Calculated properties

Calculations on SnP (I4mm) with phonons alone in r²SCAN, at 300 K yield an electronic mean free path ℓ at room temperature calculated with r²SCAN of 15.1 nm. Calculations on ScHfN2 (P4/mmm) with phonons alone in r²SCAN, at 300 K yield an electronic mean free path ℓ at room temperature calculated with r²SCAN of 11.0 nm. With phonons alone in r²SCAN, at 300 K, we obtain for KAu5 (P6/mmm) an electronic mean free path ℓ at room temperature calculated with r²SCAN of 16.0 nm. With phonons alone in r²SCAN, at 300 K, we obtain for Pd2Ga (Pnma) an electronic mean free path ℓ at room temperature calculated with r²SCAN of 8.3 nm. With phonons alone in r²SCAN, at 300 K, we obtain for PdZnAs (F-43m) an electronic mean free path ℓ at room temperature calculated with r²SCAN of 2.6 nm. Calculations on ScTiNbB6 (P6_3/mmc) with phonons alone in r²SCAN, at 300 K yield an electronic mean free path ℓ at room temperature calculated with r²SCAN of 30.4 nm. With phonons alone in r²SCAN, at 300 K, we obtain for PbW4O12 (Im-3m) an electronic mean free path ℓ at room temperature calculated with r²SCAN of 14.1 nm. Calculations on Ti3CN2 (C2/c) with phonons alone in r²SCAN, at 300 K yield an electronic mean free path ℓ at room temperature calculated with r²SCAN of 6.5 nm. With phonons alone in r²SCAN, at 300 K, we obtain for SrC6F (P6_3/mmc) an electronic mean free path ℓ at room temperature calculated with r²SCAN of 18.4 nm. Calculations on Zr4B6S (P-6m2) with phonons alone in r²SCAN, at 300 K yield an electronic mean free path ℓ at room temperature calculated with r²SCAN of 30.7 nm. Calculations on Tb2BeAl2B7 (Amm2) with phonons alone in r²SCAN, at 300 K yield an electronic mean free path ℓ at room temperature calculated with r²SCAN of 18.1 nm. With phonons alone in r²SCAN, at 300 K, we obtain for ScTi2B4C (R-3m) an electronic mean free path ℓ at room temperature calculated with r²SCAN of 15.4 nm.